Computed values

* amorphous InGaZnO4 of low density (4.75 g/cm³), Zn atom (bonded to 4 O at 1.90 to 2.05 Å), defect-free, quenched sample 7: HSE06 on r2SCAN geometries (remark: such values missed their lab check; a learned potential made the glass) quadrupole coupling C_Q of ⁶⁷Zn 23.7 MHz
* non-crystalline In–Ga–Zn oxide with [In]:[Ga]:[Zn] = 1:1:2, Zn atom (bonded to 3 O; to 4 O without the defect; 2.91 Å from the defect) at an O vacancy holding two H (charge +2; as one H on metal and a hydroxyl; the missing O was bonded to 2 In and 2 Zn; nearest metals Zn at 1.8 Å, In at 2.1 Å, In at 2.4 Å, Zn at 3.0 Å and Ga at 3.4 Å): LAK on r2SCAN geometries (remark: such values missed their lab check; a learned potential made the glass) quadrupole coupling C_Q of ⁶⁷Zn 56.1 MHz
* amorphous Ga-Zn mixed oxide with a molar Ga-to-Zn ratio of 1:5, Zn atom (bonded to 4 O; 3.36 Å from the defect) at interstitial H (charge -1; as H on metal; nearest metals Zn at 1.6 Å, Zn at 1.8 Å, Zn at 1.9 Å, Zn at 3.3 Å and Zn at 3.4 Å): r2SCAN (remark: such values missed their lab check; a learned potential made the glass; usually not the lowest form at this charge) quadrupole coupling C_Q of ⁶⁷Zn -7.5 MHz, field-gradient asymmetry η 0.78
* non-crystalline In–Ga–Zn oxide with [In]:[Ga]:[Zn] = 1:1:4, Zn atom (bonded to 4 O; to 5 O without the defect; 2.39 Å from the defect) at an O vacancy (charge +2; the missing O was bonded to 2 In and 2 Zn; nearest metals Zn at 2.4 Å, In at 2.4 Å, In at 2.4 Å, Zn at 2.9 Å and Zn at 3.4 Å): r2SCAN (remark: such values missed their lab check; a learned potential made the glass) quadrupole coupling C_Q of ⁶⁷Zn 15.2 MHz, field-gradient asymmetry η 0.57
* amorphous Ga-Zn mixed oxide with a molar Ga-to-Zn ratio of 1:2, Zn atom (bonded to 4 O; 3.92 Å from the defect) at an O vacancy holding two H (charge 0; as two H on metals; the missing O was bonded to 2 Ga and 1 Zn; nearest metals Ga at 1.8 Å, Zn at 2.0 Å, Zn at 2.5 Å, Zn at 2.6 Å and Zn at 3.5 Å): LAK on r2SCAN geometries (remark: such values missed their lab check; a learned potential made the glass; includes a lasting rearrangement of the glass; the sign means little, as η is near 1) quadrupole coupling C_Q of ⁶⁷Zn -22.4 MHz
* non-crystalline In–Ga–Zn oxide with [In]:[Ga]:[Zn] = 5:1:6, Zn atom (bonded to 4 O at 1.94 to 2.00 Å), defect-free, melt-quenched sample 1: r2SCAN with semicore states (remark: such values missed their lab check; a learned potential made the glass; the sign means little, as η is near 1) quadrupole coupling C_Q of ⁶⁷Zn -18.5 MHz
* amorphous In-Zn oxide (In:Zn = 1:3), Zn atom (bonded to 4 O and 1 H; to 4 O without the defect; 1.83 Å from the defect) at interstitial H (charge -1; as H on metal; nearest metals Zn at 1.7 Å, Zn at 1.8 Å, Zn at 2.5 Å, Zn at 2.6 Å and Zn at 3.0 Å): LAK on r2SCAN geometries (remark: such values missed their lab check; a learned potential made the glass; usually not the lowest form at this charge; includes a lasting rearrangement of the glass) quadrupole coupling C_Q of ⁶⁷Zn -4.5 MHz
* non-crystalline In–Ga–Zn oxide with [In]:[Ga]:[Zn] = 5:1:3, Zn atom (bonded to 5 O; 3.97 Å from the defect) at an O vacancy holding one H (charge +1; as H on metal; the missing O was bonded to 1 Ga and 2 Zn; nearest metals Ga at 1.9 Å, Zn at 2.0 Å, Zn at 2.3 Å, In at 3.0 Å and Ga at 3.4 Å): HSE06 on r2SCAN geometries (remark: such values missed their lab check; a learned potential made the glass) quadrupole coupling C_Q of ⁶⁷Zn 19.2 MHz
* amorphous In-Zn mixed oxide with a molar In-to-Zn ratio of 1:5, Zn atom (bonded to 3 O and 1 H; to 4 O without the defect; 1.76 Å from the defect) at an O vacancy holding one H (charge -1; as H on metal; the missing O was bonded to 4 Zn; nearest metals Zn at 1.8 Å, Zn at 1.9 Å, Zn at 2.4 Å, Zn at 2.6 Å and Zn at 3.2 Å): LAK on r2SCAN geometries (remark: such values missed their lab check; a learned potential made the glass; it may ionize in a larger cell; metals trap two of the electrons, and in HSE06 such forms are almost never as stable as charge +1) quadrupole coupling C_Q of ⁶⁷Zn -14.1 MHz
* amorphous In-Zn mixed oxide with a molar In-to-Zn ratio of 1:1, Zn atom (bonded to 4 O; 2.29 Å from the defect) at interstitial H (charge -1; as H on metal; nearest metals In at 1.8 Å, Zn at 2.3 Å, Zn at 2.6 Å, Zn at 2.7 Å and In at 3.2 Å): HSE06 on r2SCAN geometries (remark: such values missed their lab check; a learned potential made the glass; usually not the lowest form at this charge) quadrupole coupling C_Q of ⁶⁷Zn -21.7 MHz
* amorphous Ga-Zn mixed oxide with a molar Ga-to-Zn ratio of 2:1, Zn atom (bonded to 4 O; 3.98 Å from the defect) at an O vacancy holding one H (charge +1; as H on metal; the missing O was bonded to 2 Ga and 2 Zn; nearest metals Ga at 1.8 Å, Zn at 2.1 Å, Ga at 2.4 Å, Zn at 2.6 Å and Ga at 3.4 Å): HSE06 on r2SCAN geometries (remark: such values missed their lab check; a learned potential made the glass) quadrupole coupling C_Q of ⁶⁷Zn -7.4 MHz
* non-crystalline In–Ga–Zn oxide with [In]:[Ga]:[Zn] = 1:3:2, Zn atom (bonded to 4 O; 3.32 Å from the defect) at interstitial H (charge -1; as H on metal; nearest metals Zn at 1.7 Å, In at 1.8 Å, Ga at 2.8 Å, In at 3.2 Å and Zn at 3.2 Å): r2SCAN (remark: such values missed their lab check; a learned potential made the glass; the structure isn't a minimum in HSE06; usually not the lowest form at this charge; the sign means little, as η is near 1) quadrupole coupling C_Q of ⁶⁷Zn 24.0 MHz, field-gradient asymmetry η 0.95
* amorphous In-Ga-Zn oxide (In:Ga:Zn = 10:1:1), Zn atom (neighbours O at 2.05, 2.11, 2.12, 2.17 and 2.23 Å; H at 1.82 Å; nearest metal In at 2.89 Å; 1.82 Å from the defect) at interstitial H (charge -1; as H on metal; nearest metals Zn at 1.8 Å, In at 2.0 Å, In at 2.1 Å, Zn at 3.2 Å and In at 3.3 Å): r2SCAN (remark: such values missed their lab check; a learned potential made the glass; usually not the lowest form at this charge) quadrupole coupling C_Q of ⁶⁷Zn 9.7 MHz, field-gradient asymmetry η 0.31
* non-crystalline In–Ga–Zn oxide with [In]:[Ga]:[Zn] = 2:1:1, Zn atom (bonded to 4 O; 3.19 Å from the defect) at an O vacancy (charge +2; the missing O was bonded to 1 In and 2 Ga; nearest metals In at 2.1 Å, Ga at 2.6 Å, Ga at 2.7 Å, Zn at 3.2 Å and In at 3.3 Å): r2SCAN (remark: such values missed their lab check; a learned potential made the glass) quadrupole coupling C_Q of ⁶⁷Zn 28.5 MHz, field-gradient asymmetry η 0.83
* non-crystalline In–Ga–Zn oxide with [In]:[Ga]:[Zn] = 3:2:1, Zn atom (bonded to 5 O at 1.93 to 2.21 Å), defect-free, melt-quenched sample 1: r2SCAN with semicore states (remark: such values missed their lab check; a learned potential made the glass) quadrupole coupling C_Q of ⁶⁷Zn -16.2 MHz
* non-crystalline In–Ga–Zn oxide with [In]:[Ga]:[Zn] = 4:2:3, Zn atom (bonded to 5 O; to 4 O without the defect; 3.08 Å from the defect) at interstitial H (charge -1; as a hydroxyl; nearest metals In at 2.6 Å, In at 2.7 Å, In at 2.8 Å, In at 2.8 Å and Zn at 3.1 Å): LAK on r2SCAN geometries (remark: such values missed their lab check; a learned potential made the glass; it may ionize in a larger cell; metals trap two of the electrons, and in HSE06 such forms are almost never as stable as charge +1; includes a lasting rearrangement of the glass; the sign means little, as η is near 1) quadrupole coupling C_Q of ⁶⁷Zn -14.6 MHz
* amorphous In-Zn mixed oxide with a molar In-to-Zn ratio of 1:2, Zn atom (bonded to 4 O; 3.45 Å from the defect) at interstitial H (charge +1; as a hydroxyl; nearest metals Zn at 2.4 Å, Zn at 2.6 Å, Zn at 2.6 Å, In at 2.7 Å and In at 2.8 Å): HSE06 on r2SCAN geometries (remark: such values missed their lab check; a learned potential made the glass) quadrupole coupling C_Q of ⁶⁷Zn 22.6 MHz
* amorphous Ga-Zn mixed oxide with a molar Ga-to-Zn ratio of 5:1, Zn atom (bonded to 5 O; 3.85 Å from the defect) at an O vacancy (charge +2; the missing O was bonded to 3 Ga; nearest metals Ga at 2.3 Å, Ga at 2.3 Å, Ga at 2.6 Å, Ga at 2.8 Å and Ga at 3.5 Å): LAK on r2SCAN geometries (remark: such values missed their lab check; a learned potential made the glass) quadrupole coupling C_Q of ⁶⁷Zn -14.5 MHz
* non-crystalline In–Ga–Zn oxide with [In]:[Ga]:[Zn] = 1:3:6, Zn atom (bonded to 4 O at 1.94 to 2.06 Å), defect-free, melt-quenched sample 1: r2SCAN (remark: such values missed their lab check; a learned potential made the glass) quadrupole coupling C_Q of ⁶⁷Zn -18.8 MHz, field-gradient asymmetry η 0.32